Calculated properties

formula & method & remark & result \\
\hline
amorphous strontium silicon oxynitride (Si/(Sr+Si) = 0.43, N/(N+O) = 0.25) & r²SCAN & a learned potential made the glass & per-atom formation energy -2.647 eV per atom \\
amorphous silicon zirconium oxynitride (Zr/(Si+Zr) = 0.05, N/(N+O) = 0.23) & r²SCAN & a learned potential made the glass & static dielectric constant 5.40 \\
amorphous Sn0.66Mg0.25Si0.09O1.75 & r2SCAN+rVV10 & a learned potential made the glass & density 5.572 g/cc; Young's modulus of elasticity 117 GPa; mean cation coordination number 5.47; average bond length d_avg 2.033 Å; energy of formation ΔEf -2.09 eV per atom \\
amorphous In0.41Sn0.36Al0.23O1.68 & r2SCAN with HSE06's shift & a learned potential made the glass & n(633 nm) 2.005 \\
amorphous Sn44In36W20 oxide & r2SCAN+rVV10 & a learned potential made the glass & density 6.718 g/cc; Young's modulus of elasticity 98.5 GPa; mean cation coordination number 5.65; average bond length d_avg 2.053 Å; energy of formation ΔEf -1.89 eV per atom \\
amorphous Nb36Ge27Si21Ta16 oxide & r2SCAN with HSE06's shift & a learned potential made the glass & calculated Tauc-plot optical bandgap 4.61 eV; n(633 nm) 1.845 \\
amorphous Ti0.75Si0.25O2 & r2SCAN with HSE06's shift & a learned potential made the glass & calculated Tauc-plot optical bandgap 4.16 eV; n(633 nm) 2.139 \\
amorphous Ge11Sb9Te56Se24 & r2SCAN with HSE06's shift & a learned potential made the glass; this method failed a lab check: Tauc gap, between like materials & calculated Tauc-plot optical bandgap 0.733 eV \\